DFT results

We ran spin-polarised G0W0@HSE06 on β-cobalt pyroarsenate [C2/m] and found that its margin from the conduction edge up to the lowest empty d level by G0W0 from HSE06 is 1.54 eV.
We ran spin-polarised G0W0@HSE06 on FeVO$_3$ [R$\bar{3}$] (start: HSE06) and found that its margin from the conduction edge up to the lowest empty d level by G0W0 from HSE06 is 0.00 eV.
When NaFeCr$_4$S$_8$ [Cm] (start: HSE06) is calculated with spin-polarised G0W0@HSE06, the margin from the conduction edge up to the lowest empty d level by G0W0 from HSE06 is 0.00 eV.
We ran spin-polarised G0W0@HSE06 on Ni6MnFe2Si3O16 [R3m] (start: HSE06) and found that its margin from the conduction edge up to the lowest empty d level by G0W0 from HSE06 is 0.00 eV.